Calculated properties

Formula & Symmetry & System & Functional & Remark & Result \\
\hline
ZrN & Fm-3m & Si on Zr's site & RPBE on r²SCAN geometries & not checked against measurements & solution energy of Si relative to bulk Si and bulk Zr 4.63 eV \\
HN(CH₃)₂* → N(CH₃)₂* + H* on Al/Co-terminated CoAl(110) & - & - & harmonic transition-state theory on optB88-vdW//rev-vdW-DF2 & the same calculation in rev-vdW-DF2 missed its lab check on barriers & log10 of the forward rate coefficient in s⁻¹ at 200 °C 4.5; log10 of the forward rate coefficient in s⁻¹ at 300 °C 6.0; log10 of the forward rate coefficient in s⁻¹ at 400 °C 7.1; base-10 logarithm of the per-site reverse rate constant in s⁻¹ at 300 °C and unit coverages 2.0; log10 of the reactive uptake coefficient per gas-surface collision at T = 300 °C -2.3 \\
Ruddlesden-Popper Sr2TiO4 & - & (001) film clamped to the lattice of SrVO3, space group I4/mmm, the ideal Ruddlesden-Popper cell's axes a ≤ b & GGA-PBEsol & not checked against measurements & length of lattice vector a 3.811 Å; unit-cell edge length b 3.811 Å; lattice parameter c 12.634 Å; formula unit volume Vfu 91.72 Å3; average bond angle at the anions bridging octahedra 180.0 deg \\
non-crystalline In–Ga–Zn oxide with [In]:[Ga]:[Zn] = 1:3:6 & - & Zn atom (neighbours O at 1.86, 1.91 and 1.92 Å; nearest metal Zn at 2.98 Å; 2.32 Å from the defect) at an O vacancy (charge +1; the missing O was bonded to 1 In, 1 Ga and 2 Zn; nearest metals Ga at 1.9 Å, Zn at 2.0 Å, Zn at 2.3 Å, In at 2.8 Å and Ga at 3.5 Å) & LAK on r²SCAN geometries & not checked against measurements; a learned potential made the glass; the isotropic part lacks core polarization; this form is never the stable one in HSE06 & isotropic ⁶⁷Zn hyperfine coupling constant -12.8 MHz; smallest-magnitude principal value of the ⁶⁷Zn hyperfine tensor -9.0 MHz; ⁶⁷Zn hyperfine principal value (intermediate in magnitude) -14.2 MHz; principal ⁶⁷Zn HFCC (largest in magnitude) -15.1 MHz \\